Simulation summary

A N interstitial defect in Si (charge -1) was studied in r2SCAN (remark: its structure depends on the supercell's size), where its d(N–Si) for the 2 closest Si atoms equals 1.64 angstrom and its interatomic distance r(N–Si) to the 3rd through 4th closest Si atoms equals 2.80 angstrom.